Computed values

Q: What does EAM (force field) give for the CsCl-type MoTa (110) surface (9.0 Å film)?
A: The surface formation energy is 2.16 J m⁻².

Q: What does GGA-PBEsol give for Cr₂LiNaF₈ (Immm)?
A: The formation energy is -2.69 eV per atom.